Simulation summary

Calculations on Zr on the In site in ZnInGaO4 (zinc indium gallium oxide) (space group R3m) (ordered host, 1×10²⁰ defects per cm³ in charge state +1, excluding free-carrier scattering) with PBEsol (partly with r²SCAN force constants) + T-matrix and Boltzmann transport (remark: the same calculation in r2SCAN missed its lab check on dopants that give free carriers; the change in the bonds probably reaches beyond the atoms calculated; the real, disordered material conducts heat much less well) yield an average phonon-defect relaxation rate 1/τ at 3 THz, mass mismatch only of 9.8 ns⁻¹.